* P-4m2 phase of InAlP₂ in which zinc substitutes for 12.5% of the aluminum atoms (1.4×10²¹ dopants per cm³), ordered alloy supercell, periodic charge-neutral doping, pristine r2SCAN lattice constants, SOC not included: DFT-r2SCAN (remark: the same calculation in HSE06 missed its lab check) optical effective mass of the valence-band holes 0.674 m_0, Drude plasma frequency 1.67 eV